Simulation summary

With PBE+D3(BJ), we obtain for AsIW [#187] (at a pressure of 3 GPa) a lattice constant a of 3.315 Å, a c-axis length of 12.58 Å, a ρ_calc of 10.69 g cm⁻³, a mean nearest-neighbour (NN) spacing of 2.660 Å, a shortest W–neighbor distance in the first coordination shell of 2.541 Å and a maximum first-shell bond length around tungsten of 2.780 Å.